Simulation summary

crystal; space group; system; theory; average distance from each atom to its closest neighbor [Å]; distance between the top and bottom atomic planes of the slab [Å]; shortest interatomic distance d_min [Å]
rhombohedral PtCuAl₄; No. 166; (112̄0) facet, 4.1 Å film; DFT (r2SCAN); 2.430; 2.037; 2.404